First-principles data

compound, space group, case, theory, remark, result
Si2ON2, Cmc21, interstitial Co, r²SCAN, this charge state isn't settled, "Q_Bader(Co), q = -1 -0.42 e"
adatom on Co(0001), -, "added Co atom (originally bonded to 3 Co) carrying 1 CH3COO, A = 1.31 nm² per surface cell", r2SCAN+rVV10, -, Bader charge on Co 0.40 e; total Bader charge on the ligands -0.70 e; outward movement of the Co atom 0.06 Å; shortest Co–surface bond length 2.21 Å; no. of Co-surface bonds left 4
CoCl₂(10-14), -, "top Co atom (originally bonded to 5 Cl) carrying 2 CO, A = 1.49 nm² per surface cell", r2SCAN+rVV10, another spin state is close in energy, Bader charge on Co 1.03 e; total Bader charge on the ligands 0.00 e; outward movement of the Co atom 1.55 Å; shortest Co–surface bond length 2.24 Å; no. of Co-surface bonds left 3